Simulation summary

compound & system & functional & remark & binding energy Eb of the zirconium 3d5/2 level with respect to the vacuum level of the surface without adsorbates (calibrated to one measured line) [eV] \\
\hline
bare m-ZrO₂(1̄11) surface & surface Zr atom (bonded to 6 O, and to Cl of the adsorbate; 0.8 Å below the adsorbate-free surface's top heavy atom; one of 2 alike) beside reacted SiMe3Cl (split into C3H9Si (on O) and Cl (on Zr)), at a coverage of 0.75/nm² & PBEsol ΔSCF on r2SCAN+rVV10 geometries & its lab check passed, but had no case like this; its calibration, in a metal, may not carry over; other products may be lower; less sure for a transition metal in a compound & 186.38 \\